Simulation summary

Task: estimate the PBEsol result for FeIr2Zn (P4/mmm) (remark: not the ground state).
Answer: ρ_calc 16.11 g/cm3, mean nearest-neighbour (NN) spacing 2.577 Å, a 2.698 Å, unit-cell edge length c 7.163 Å and mean bond length between the Fe site and its 12 nearest neighbours 2.590 Å

Task: estimate the r2SCAN result for Ag4SiCSe6 (Pm, #6).
Answer: ρ_calc 5.516 g/cm3, mean nearest-neighbour (NN) spacing 2.216 Å, a 3.901 Å, lattice parameter b 12.41 Å, unit-cell edge length c 5.887 Å and conventional-cell β 92.97 degrees

Q: What does r2SCAN give for Ca5PdAu4 (P4/mmm, #123)?
A: The ρ_calc is 7.878 g/cm3, the mean nearest-neighbour (NN) spacing is 3.097 Å, the a is 3.584 Å, the unit-cell edge length c is 17.97 Å and the average Au-site bond length (first coordination sphere) is 3.245 Å.

Q: What does PBEsol give for PdNiIn2 (P3m1, #156)?
A: The ρ_calc is 9.191 g/cm3, the mean nearest-neighbour (NN) spacing is 2.610 Å, the a is 3.142 Å, the unit-cell edge length c is 8.343 Å and the mean bond length between the Pd site and its 12 nearest neighbours is 2.894 Å.

Task: estimate the HSE06 result for La3Y2AlO9 (P3m1, #156).
Answer: ρ_calc 5.987 g/cm3, mean nearest-neighbour (NN) spacing 2.247 Å, a 3.736 Å, unit-cell edge length c 17.56 Å and mean bond length between the Al site and its 4 nearest neighbours 2.076 Å

Task: estimate the r2SCAN result for BaAuBiS3 (P2_1/m, #11).
Answer: ρ_calc 6.946 g/cm3, mean nearest-neighbour (NN) spacing 2.677 Å, a 8.407 Å, lattice parameter b 3.959 Å, unit-cell edge length c 9.783 Å and conventional-cell β 110.1 degrees

Q: What does PBEsol give for ordered PbSe0.75Te0.25 (P2/c, #13)?
A: The ρ_calc is 8.349 g/cm3, the mean nearest-neighbour (NN) spacing is 3.040 Å, the a is 7.582 Å, the lattice parameter b is 8.757 Å, the unit-cell edge length c is 7.583 Å and the conventional-cell β is 109.5 degrees.

Task: estimate the r2SCAN result for CaPb2Nb3O9 (P-3m1).
Answer: ρ_calc 7.372 g/cm3, mean nearest-neighbour (NN) spacing 2.177 Å, a 5.729 Å, unit-cell edge length c 6.951 Å and mean bond length between the Pb site and its 12 nearest neighbours 2.868 Å